cubic AlGa3Sb4 (P-43m)
functional: r2SCAN+rVV10
density: 5.24 g/cm³
energy above competing phases: 2 meV/atom
cohesive energy: 3.21 eV/atom

monoclinic Al4As11In8Sb (Pm)
functional: r2SCAN+rVV10
density: 5.12 g/cm³
energy above competing phases: 19 meV/atom
cohesive energy: 3.44 eV/atom

orthorhombic ClTeY (Pnma)
functional: r2SCAN+rVV10
density: 4.42 g/cm³
energy above competing phases: 115 meV/atom
cohesive energy: 4.74 eV/atom

CuMn14S14At (I-4)
functional: r2SCAN+U
density: 3.65 g/cm³

tetragonal GeN24Sc27 (P4mm)
functional: r2SCAN meta-GGA
density: 4.25 g/cm³
energy above competing phases: 48 meV/atom
cohesive energy: 6.39 eV/atom
states at Fermi level: 0.17 per eV per atom

tetragonal BaCu2Se2 (I4/mmm)
functional: r2SCAN meta-GGA
density: 6.52 g/cm³
energy above competing phases: 28 meV/atom
cohesive energy: 4.00 eV/atom

Ba6Mg2Sb2Te5 (R-3m)
functional: r2SCAN+rVV10
density: 4.93 g/cm³
energy above competing phases: 5 meV/atom
cohesive energy: 4.06 eV/atom

Zr3WRe5 (R-3)
functional: r2SCAN meta-GGA
density: 14.57 g/cm³
energy above competing phases: 5 meV/atom
cohesive energy: 7.34 eV/atom
states at Fermi level: 0.83 per eV per atom